Calculated properties

When interstitial O at the asymmetric 53-degree grain boundary (12 -10 -2 3)/(-4 -6 10 13) in hcp Ru (rank 30 among 161 sites, lowest MLIP energy first, solute density 0.77 nm⁻²) is calculated with r²SCAN, the closest O-Ru approach is 1.98 Å, the oxygen solute charge by Bader partitioning is -0.98 e and the V_Vor of solute O is 11.2 Å³.